First-principles data

Compound, Space group, System, Theory, Remark, Result
MoOBr3* → MoOBr2* + Br* on the Si-terminated (10-11) surface of hexagonal MoSi2, -, -, harmonic transition-state theory on optB88-vdW//rev-vdW-DF2, "the same calculation in rev-vdW-DF2 missed its lab check on barriers; the surface itself rearranges; no saddle, as the path falls straight to the products", "decadic logarithm of the forward rate coefficient in s⁻¹ at 200 °C 13.0; decadic logarithm of the forward rate coefficient in s⁻¹ at 300 °C 13.0; decadic logarithm of the forward rate coefficient in s⁻¹ at 400 °C 12.9; log10(k_rev/s⁻¹) at 300 °C, per site at unit coverages 5.3"
monoclinic hafnia, -, "Ag atom occupying a Hf lattice site (Ag_Hf), total magnetization (μB): 1 for q = -2, 0 for q = -3", DFT (r2SCAN), such values missed their lab check, "relaxation energy in charge state -2, from the equilibrium geometry of charge state -3 0.96 eV; SHR in charge state -2, from the geometry of charge state -3 40; effective phonon energy at charge -2, -2/-3 configuration coordinate 18 meV; relaxation energy in charge state -3, from the equilibrium geometry of charge state -2 1.11 eV; SHR in charge state -3, from the geometry of charge state -2 47; effective phonon energy at charge -3, -2/-3 configuration coordinate 19 meV"
a-In-Ga-O (cation ratio In:Ga = 2:1), -, "O atom (bonded to 3 In and 1 Ga; 2.67 Å from the defect) at interstitial H (charge +1; as a hydroxyl; nearest metals In at 2.5 Å, In at 2.6 Å, Ga at 2.6 Å, In at 2.6 Å and In at 2.7 Å)", LAK on r²SCAN geometries, such values missed their lab check; a learned potential made the glass, oxygen-17 quadrupolar coupling C_Q 3.47 MHz
Si27C18O45H54 model of organosilicate glass (SiCOH) with a methyl-to-silicon ratio of 2:3, -, "one H2O molecule, deepest energy well in a single cell, centered 2.75 Å from the closest atom of the undisturbed matrix, with a closest contact of 2.10 Å between H and O", r²SCAN+rVV10, not checked against measurements; the glass is a bond-switching model, "dissolution energy (referenced to the free gas, negative if favorable) -0.58 eV; zero-point vibrational energy (ZPVE) correction to the solution energy 0.06 eV"
"COH adsorbate on Al3Ta(110), Al-terminated", -, -, optB88-vdW//rev-vdW-DF2, the same calculation in rev-vdW-DF2 missed its lab check, "ΔEf (vs. CH4(g), H2O(g), H2(g)) 2.33 eV"
CH3N* → CH2N* + H* on the Si-terminated TaSi2(10-12) surface, -, -, r²SCAN+rVV10//rev-vdW-DF2, not checked against measurements; the surface itself rearranges, ΔEr (each adsorbed species calculated separately) 0.35 eV
the gas-phase reaction [YI3]2 → 2 YI3, -, -, a collision-limit estimate on CCSD(T)//PBE0-D3(BJ), not checked against measurements, "maximum possible log10 k∞ at 200 °C, k∞ in s⁻¹ -4.0; maximum possible log10 k∞ at 300 °C, k∞ in s⁻¹ 0.0; maximum possible log10 k∞ at 400 °C, k∞ in s⁻¹ 2.9"
Si (silicon), -, "Zn–Sb complex (Zn_Si–Sb_Si), charge 0, spin 1/2, about Cs symmetry, nucleus: Si with 3 Si at 2.33 to 2.36 Å and 1 Zn at 2.40 Å, with the most spin, mean of 2 alike", r²SCAN on HSE06 geometries, probably depends on the cell's size; the isotropic part lacks core polarization, ²⁹Si Fermi contact term -53.0 MHz; ²⁹Si dipolar hyperfine coupling T (A∥ = a_iso + 2T) -18.2 MHz
ZnO (zinc(II) oxide), -, "F interstitial defect (F_i), minimum-energy geometry along the jump path", hybrid DFT (HSE06), a rival form or path lies close; not checked against measurements, "P_min (q = -1, EF at VBM), lowest principal value of the elastic dipole tensor Pij (P > 0 for expansion) 5.8 eV; median eigenvalue of Pij for q = -1 and EF = Ev (positive = lattice expansion) 5.8 eV; most positive principal value of the elastic dipole tensor for charge state -1, Fermi level pinned at the VBM (positive for an expansive defect) 5.9 eV"
inward diffusion of H at the ferromagnetic Co(0001) surface, -, "2.1 H atoms/nm², from its most stable site up to 2.15 Å deep to that 2.15 to 4.3 Å deep", rev-vdW-DF2, -, overall activation barrier Ea (not ZPE-corrected) 0.50 eV; shift in activation energy due to zero-point vibrations 0.04 eV; pre-exponential factor at 300 °C 9e+12 s⁻¹
amorphous InGaZnO_x (In/Ga/Zn molar ratio 2/1/2), -, "In atom (bonded to 5 O; to 6 O without the defect; 2.16 Å from the defect) at an O vacancy (charge 0; the missing O was bonded to 2 In and 2 Zn; nearest metals In at 2.0 Å, In at 2.2 Å, Zn at 2.6 Å, Zn at 3.1 Å and In at 3.7 Å)", DFT (r2SCAN), "such values missed their lab check, which had only other elements; a learned potential made the glass; it may ionize in a larger cell", ¹¹⁵In C_Q 163 MHz; quadrupolar asymmetry parameter ηQ 0.59
interstitial O near the a-HfO2/a-InGaZn4O7 interface, -, "z = 1.2 Å into a-HfO2 (z = 0 at interface 1), nearest bonded atoms 2 O at q = +2, 2 Hf and 1 Zn at q = -2", hybrid DFT (HSE06), one site in one model; shallow levels aren't counted; includes a wider rearrangement of the stack; the defect moves or rebonds away from this site; its depth differs with its charge, "stable defect charge at EF − EV = 0, with EV that of a-InGaZn4O7 2 e; stable charge state at the CBM of amorphous InGaZn4O7 -2 e"
rutile TiO2 with 1 Al for Ti and 1 interstitial H in 8 formula units, -, "lowest arrangement found, (110) film at 0% biaxial strain, space group P1, the ideal rutile cell's axes a ≤ b, single domain at 0 K and fixed strain", DFT (LDA), "the same calculation in r2SCAN+rVV10 missed its lab check; the cell is polar, so this may be a frozen ferroelectric's response; undoped rutile TiO2 comes out much too soft", lowest principal value of the static dielectric constant κ 73.1; intermediate principal value of the static permittivity tensor 122; largest principal static dielectric constant 160
Ge (germanium), -, "Ti on a lattice site (Ti_Ge), net spin moment: 1 μB for charge -1, 2 μB for charge -2, metastable defect configuration for charge -1", DD-r²SCAN, it has rearranged away from the named sites; a lower state was found; one charge would lose its carrier to a band; this level is far from its measurements; such values missed their lab check, "relaxation energy in charge state -1, from the equilibrium geometry of charge state -2 0.06 eV; SHR in charge state -1, from the geometry of charge state -2 5.2; effective phonon energy at charge -1, -1/-2 configuration coordinate 12 meV; relaxation energy in charge state -2, from the equilibrium geometry of charge state -1 0.06 eV; SHR in charge state -2, from the geometry of charge state -1 5.1; effective phonon energy at charge -2, -1/-2 configuration coordinate 11 meV"
Sb-doped monoclinic Hf0.5Zr0.5O2 (P21/c) with Sb on 12.5% of cation sites and charge-compensating vacancies on 3.12% of O sites, -, "0 GPa, Hf14Zr14Sb4O62 quasirandom supercell, single configuration", r²SCAN+rVV10, -, density ρ 7.679 g/cm^3; effective frequency of the polar phonons 318 cm^-1
RhCl(PF3) adsorbed on Al/Rh-terminated RhAl(110), -, -, rev-vdW-DF2, "some starts fell apart, so it may be short-lived", "d_min(Rh–Al), adsorbate Rh to surface Al 2.39 Å; minimum Rh(ads)-Rh(surf) bond distance 2.76 Å; d_min(Cl–Rh), adsorbate Cl to surface Rh 2.49 Å; Rh–Cl bond distance in the adsorbate 2.37 Å; Rh–P bond distance in the adsorbate 2.16 Å; F–P bond distance in the adsorbate 1.59 Å"
metathesis reaction ZrF4 + Al(CH3)3 → Zr(CH3)F3 + Al(CH3)2F in the gas phase, -, -, collision-limit rate theory on ωB97M-V//ωB97X-D3(BJ), "not checked against measurements; no saddle was found, and the real rate may be far lower; the pair may be trapped as a complex", log10 of an upper bound on the high-pressure-limit rate coefficient in cm³ molecule⁻¹ s⁻¹ at 100 °C -10.6; log10 of an upper bound on the high-pressure-limit rate coefficient in cm³ molecule⁻¹ s⁻¹ at 200 °C -10.1; log10 of an upper bound on the high-pressure-limit rate coefficient in cm³ molecule⁻¹ s⁻¹ at 300 °C -9.9; log10 of an upper bound on the high-pressure-limit rate coefficient in cm³ molecule⁻¹ s⁻¹ at 400 °C -9.7
Al(acac)(CH3) adsorbed on Al/Ir-terminated IrAl(110), -, acac: acetylacetonate, rev-vdW-DF2, -, "adsorbate net charge from Bader charge analysis -0.47 e; work-function difference between the surface with and without the adsorbate, one adsorbate per 1.02 nm² -0.71 eV; ω_max of the adsorbate (harmonic) 3028 cm^-1"
Mo(110)-(2×1) with 0.5 ML of O in threefold hollow sites, -, "surface Mo atom (bonded to 2 O and 10 Mo, and to Mo of the adsorbate; 1.1 Å below the adsorbate-free surface's top heavy atom) beside reacted Mo(C6H6)2 (split into C6H6Mo (on Mo and O) and C6H6 (with no bond to the surface)), adsorbed at an areal density of 0.89/nm²", RPBE ΔSCF on r²SCAN+rVV10 geometries, "its lab check passed, but had no case like this; other products may be lower", Mo 3d5/2 core-level binding energy relative to EF (calibrated against one experimental peak) 228.09 eV; Mo 3d5/2 relative binding energy (substrate line set to zero) 0.19 eV
CuHfGe2, "P4/nmm, #129", after r2SCAN structural relaxation, DFT-PBEsol, -, G/A (ballistic) across (001) 0.415 ×10¹⁵ S/m²; G/A (ballistic) across (100) 0.602 ×10¹⁵ S/m²; G/A (ballistic) across (110) 0.551 ×10¹⁵ S/m²; G/A (ballistic) across (101) 0.584 ×10¹⁵ S/m²; G/A (ballistic) across (111) 0.549 ×10¹⁵ S/m²
the gas-phase dissociation Nb(NH2)2⁻ → Nb(NH2)⁻ + NH2, -, -, ωB97M-V//ωB97X-D3(BJ), not checked against measurements, dissociation energy D_0 3.89 eV
alpha-quartz silicon dioxide, "P3221, #154", "P atom occupying an O lattice site (P_O), charge +1, spin 1, about C1 symmetry, nucleus: O with 2 Si at 1.59 to 1.64 Å, 3.09 Å from the atom with the most spin", r²SCAN on HSE06 geometries, the ground state is unsure, ¹⁷O CQ -4.93 MHz; net unpaired spin inside the atomic Voronoi polyhedron 0.052 electrons
In-site Sn with added H close to the a-Al2O3/a-In3GaZn2O8 interface, -, "in the amorphous In3GaZn2O8, 6.6 Å away from interface 1", hybrid DFT (HSE06), one site in one model; not checked against measurements, "ΔE_pass relative to H2 molecules, EF at mid-gap of a-In3GaZn2O8 (negative = exothermic) -1.76 eV"
InP (F-43m) with Cd replacing 3.7% of the In atoms (7.3×10²⁰ cm⁻³), -, "ordered neutral dopants, r2SCAN+rVV10 lattice parameters of the pristine host, spin-orbit coupling neglected", DFT (r2SCAN), not checked against measurements, depth of the Fermi level below the VBM 0.192 eV; conduction band minimum relative to the Fermi level 1.233 eV